formula	space group	method	net spin moment [μ_B/atom]
rhombohedral Mn2BaO5	R-3m	r2SCAN+U	0.38
orthorhombic Mn9ScSi6	Amm2	r2SCAN	1.50
monoclinic Pb4Ba5Ra3	Pm	r2SCAN+rVV10	0.00
Mn3Os3Si2P	P-62m	r2SCAN	1.39